Computed values

Compound, Case, Theory, Remark, ¹⁷O QCC (C_Q) [MHz]
"In-Ga-Zn oxide (amorphous, 4:1:1 metal atomic ratio)", "O atom (bonded to 2 In, 1 Ga and 1 Zn; 2.83 Å from the defect) at interstitial H (charge -1; as H on metal; nearest metals Zn at 1.7 Å, In at 1.8 Å, Ga at 2.8 Å, In at 3.3 Å and In at 3.4 Å)", HSE06 on r2SCAN geometries, such values missed their lab check; a learned potential made the glass; usually not the lowest form at this charge, -2.65